First-principles data

MgIn$_{2}$GeO$_{6}$ in R3 / GW (G₀W₀@r2SCAN) / computed largest energy gap near the Fermi level: 3.923 eV / computed E$_{LUMO}$ − E$_{HOMO}$: 3.923 eV
barium gold germanide BaAu$_{3}$Ge in I4mm / r²SCAN / ΔE$_{f}$: -0.56 eV/atom
(010) Ba$_{2}$GeNAs surface in P2$_{1}$/m, 8.4 Å thick layer / HSE06 / average nearest-neighbor distance: 2.320 angstrom / geometric slab thickness excluding atomic radii: 6.976 angstrom / min. internuclear distance: 1.755 angstrom
Ti2Mo in I4/mmm, Hf substituting for Ti, 1 in 18 / PBEsol / near-Fermi-level density of states (DOS, window half-width ≈ 0.4 eV): 1.448 states/eV per atom
scandium gallium aluminum nitride Sc$_{3}$Ga$_{3}$Al$_{2}$N$_{8}$ in Cmm2 / HSE06 / computed largest energy gap near the Fermi level: 3.692 eV / computed E$_{LUMO}$ − E$_{HOMO}$: 3.692 eV
Cs$_{2}$ZrBr$_{5}$I in I4mm, neutral V$_{I}$, 36-atom host supercell, chemical potentials taken from the elemental phases / r²SCAN / formation energy E$_{f}$: 2.68 eV
(001) intermetallic ScPtIn$_{2}$ surface in Cmcm, 3.8 Å thick layer / PBEsol / specific surface energy: 1.37 J/m2
(100) intermetallic RuCoNi surface in C2/m, 10.5 Å thick layer / PBEsol / net spin moment: 0.45 μ_B/atom